Task: estimate the r2SCAN with HSE06 band edges result for P in an interstitial position (P_{i}) in Ge (optimal growth conditions for doping, P at -0.05 eV on a chemical-potential scale where the pure element is 0) (remark: an unsure finite-size correction; a lower state may be missing; not checked against measurements).
Answer: formation energy E_f of the defect with charge +1 for a Fermi level at the top of the valence band 3.20 eV, formation energy E_f of the defect with charge 0 for a Fermi level at the top of the valence band 3.57 eV, formation energy E_f of the defect with charge -1 for a Fermi level at the top of the valence band 4.13 eV, formation energy E_f of the defect with charge -3 for a Fermi level at the top of the valence band 6.26 eV and defect formation enthalpy with the Fermi energy at midgap 3.57 eV

Q: What does ωB97X-D3(BJ) give for the reactant complex of the gas-phase reaction Si(CH3)3(N(CH3)2) + cyclo[OSiH2OSiH2OSiH2OSiH2] → Si(CH3)3(OSiH2OSiH2OSiH2OSiH2N(CH3)2) (singlet; second reactant: a molecular model of a siloxane ring of four Si; surface modeled: silica)?
A: The d(Si–N) for the bond formed by the reaction is 2.26 angstrom and the Si-N Mayer bond order (bond formed by the reaction) is 0.36.

Q: What does r2SCAN ΔSCF on r2SCAN+rVV10 geometries give for a C atom (in C2H3O2; bonded to 2 O and C) of reacted acetic acid (split into C2H3O2 (on Hf) and H (on O)) on hydroxylated monoclinic HfO2(-111), with 2.3 terminal OH, 2.3 bridging OH and 2.3 H2O per nm² (coverage 0.76 per nm²) (remark: not checked against measurements; other products may be lower; less sure, as electrons probably drifted into a level that the hole pulls down)?
A: The C 1s binding energy shift relative to C bonded to 2 O and C in gas-phase AcOH is -1.72 eV and the ΔBE_final-state(C 1s) vs. C bonded to 2 O and C in AcOH(g) is -1.79 eV.

Q: What does PBEsol + Boltzmann transport give for hexagonal close-packed Ru(10-10) with one N adsorbate per cell (termination with the outermost layer 0.78 Å above the one beneath it, 92 Å² surface supercell) (remark: the same calculation in r2SCAN missed its lab check)?
A: The diffuse scattering fraction 1 - p (0 for specular scattering) is 0.717, the surface-scattering contribution to the resistivity–thickness product per surface, thick-film limit, averaged over current directions is 4.87 μΩ cm nm, the thickness-normalized surface resistivity contribution, Δρ·t per surface, thick film, [1-210] current direction is 6.25 μΩ cm nm, the thickness-normalized surface resistivity contribution, Δρ·t per surface, thick film, [0001] current direction is 3.48 μΩ cm nm, the diffuse electron scattering cross section per defect is 25.2 Å² and the increase in ρt over the clean surface, normalized to 1 defect per nm² is 1.71 μΩ cm nm.